crystal; case; method; remark; core-level In 3d binding-energy shift (relative to its element's mean in the defect-free film) [eV]
InGaZnO4 (amorphous, quench rate = 270 K/ps); "In atom (with a share of the trapped electrons; neighbours O at 2.04, 2.05, 2.23, 2.35 and 2.49 Å; nearest metal Ga at 3.00 Å; 2.1 Å from the defect) at an O vacancy (charge 0; the missing O was bonded to 2 In and 2 Zn; nearest metals Zn at 1.7 Å, In at 1.9 Å, In at 2.1 Å, Zn at 2.6 Å and Zn at 3.2 Å)"; r²SCAN ΔSCF; "not checked against measurements; a learned potential made the glass"; 0.13